Computed values

- reaction Mo(C6H6)2* + O* → Mo(C6H6)* + cyclo[CH(O)CHCHCHCHCH]* on Mo(110): rev-vdW-DF2 (remark: this method missed its lab check; the path may rise further; only an estimate, as no saddle converged) activation barrier from the separately adsorbed reactants 1.24 eV